Simulation summary

With PBEsol, we obtain for V₃GaO₈ (Cm) a lowest optical phonon frequency at Γ (imaginary shown as negative) of 127.8 cm-1. With MACE-MPA-0 (machine-learned potential), we obtain for ZrAuZn2 (Fm-3m) a bulk modulus B_0 of 122 GPa. With HSE06, we obtain for Lu₆TaO₁₂ (R3̄) a ΔE_f of -3.42 eV atom⁻¹. With AM05, we obtain for PNSe (P32) a theoretical bandgap energy of 1.65 eV. With MS-PBEl, we obtain for IrB (P6₃/mmc) a DOS near E_F (about ±0.2 eV) of 0.138 states/eV per atom. Calculations on ZrNbV₄ (F4̄3m) with rVV10 yield a theoretical bandgap energy of 0.00 eV. Calculations on TiWIrAl₃ (Amm2) with HSE06 yield a volume per atom of 14.8 Å³/atom. With PET-OMAD-S+D3(BJ) (machine-learned potential), we obtain for ZnHg₄Se₅ (I4̄m2) (remark: without LO-TO splitting) an ω_max(Γ) of 211 cm-1.